Simulation summary

compound & space group & case & theory & result \\
\hline
CdAlBS4 & I-4 & - & GW (G0W0@r2SCAN) & calculated bandgap energy 4.12 eV \\
MgCdZn3O5 & Pna21 & - & HSE06 & average volume per atom 12.7 Å3/atom \\
Ta3CuC2S2 & R-3m & (0001) surface & r²SCAN & electron work function 3.49 eV \\
double perovskite Ba2CaTeO6 & - & - & r²SCAN & magnetic moment per atom 0.00 μB per atom \\
CaLa2Cu6 & #191 & - & r²SCAN & magnetic moment per atom 0.00 μB per atom \\
K2PbHgS4 & #121 & compare: mixture & LDA & calculated Eg (LDA) 1.14 eV \\
SrY4Si3O13 & #1 & - & HSE06 & calculated Eg^dir 5.98 eV; calculated energy gap including spin-orbit interaction 5.98 eV \\
K2NaSrCaY3Mn4O16 & #1 & - & r²SCAN & ΔHf -2.69 eV per atom \\
Cd6InO8 & #225 & - & r²SCAN & theoretical density 7.50 g cm⁻³; signed distance to the hull of all other phases (positive above) 92 meV/atom; cohesive energy of the solid 3.33 eV per atom; Fermi-level density of states 0.53 per eV per atom \\
ordered PbZr0.4Ti0.6O3 & #25 & (110) face & r²SCAN & E_surf 0.96 J m-2 \\
PuS2 & #164 & - & r2SCAN+rVV10 & highest magnetic moment on any atom 4.11 Bohr magnetons; magnetisation μ0M 0.00 T; energy advantage of parallel spin alignment over the best alternative arrangement -3 meV per magnetic atom \\
AlSe & #194 & - & r2SCAN+rVV10 & average volume per atom 25.0 Å3/atom \\
HfSiSe & I4/mmm & - & r2SCAN+rVV10 & ΔHf -1.03 eV per atom \\
Ti29N30 & P-1 & - & r²SCAN & average volume per atom 9.6 Å3/atom \\
Li2CaS2 & #164 & - & HSE06 & calculated bandgap energy 4.37 eV \\
SnGe2S5 & #160 & - & r2SCAN+rVV10 & ΔHf -0.39 eV per atom \\